First-principles data

crystal  symmetry  theory  elastic stiffness constant C33 [GPa]  elastic stiffness constant C44 [GPa]  orientationally averaged unscreened plasma frequency [eV]  ħω_p,ab [eV]  Drude ħω_p (c-axis component) [eV]  bulk resistivity × MFP, directional mean [10⁻¹⁶ Ω m²]
Ta2Mo3  R-3m  r2SCAN  333.2  125.1  6.250  6.478  5.766  9.789